DFT results

Crystal  System  Method  Remark  Ru 3d5/2 core-level binding energy relative to E_F (calibrated against one experimental peak) [eV]  E_B(Ru 3d5/2) − E_B(substrate Ru 3d5/2) [eV]
ruthenium (0001) bearing a complete H adlayer in the fcc positions  surface Ru atom (bonded to 4 H and 9 Ru; 0.1 Å above the adsorbate-free surface's top heavy atom) beside adsorbed atomic N, areal coverage of 0.99 per square nanometer  PBEsol ΔSCF on r²SCAN+rVV10 geometries  at best metastable, as a reacted form is lower; a bond of the surface opens  279.87  -0.12